Calculated properties

With r²SCAN, we obtain for gallium(III) antimonide in F-43m, cubic (compressive loading in the [100] direction, uniaxial stress state) a distance between the Ga-Sb neighbours that the load stretches most (at 0% compressive strain) of 2.657 Å, a distance between the Ga-Sb neighbours that the load stretches most (at 0.8% compressive strain) of 2.654 Å, a distance between the Ga-Sb neighbours that the load stretches most (at 2% compressive strain) of 2.650 Å, a distance between the Ga-Sb neighbours that the load stretches most (at 4% compressive strain) of 2.645 Å, a distance between the Ga-Sb neighbours that the load stretches most (at 6% compressive strain) of 2.642 Å and a distance between the Ga-Sb neighbours that the load stretches most (at 8% compressive strain) of 2.638 Å.